At the PBEsol+DMFT level, Fe<sub>2</sub>Co<sub>2</sub>Ni (I4mm) shows a computed VBM–CBM gap of 0.00 eV.
Measurements on MgSe (F-43m) find a band gap of 4.05 eV (zinc blende, 300 K). At the HSE level, zinc-blende MgSe shows a computed VBM–CBM gap of 3.60 eV.
At the r²SCAN level, a (010)-oriented film of Sc<sub>3</sub>Sb<sub>2</sub>Te (~12 Å slab cut parallel to the {110} planes of the cubic parent structure) shows a computed VBM–CBM gap of 0.00 eV.
At the GGA-PBEsol level, the (111) surface of BaBi3 (Pm-3m) (5.8 Å film) shows a computed VBM–CBM gap of 0.00 eV.
At the DFT-LDA level, the (110) surface plane of Al<sub>2</sub>SiS (I-42d) (15.7-Å-thick slab) shows a computed VBM–CBM gap of 0.64 eV.
According to r²SCAN, Cd<sub>4</sub>MgS<sub>3</sub>Se<sub>2</sub> (Cm) has a computed VBM–CBM gap of 1.67 eV.
According to HSE, the (110) surface plane of Mg<sub>3</sub>AuZn<sub>2</sub> (P4/mmm) (4.7-Å-thick slab) has a computed VBM–CBM gap of 0.00 eV.
At the B3PW91 level, In<sub>3</sub>AlSb<sub>3</sub>As (Pm) shows a computed VBM–CBM gap of 0.66 eV.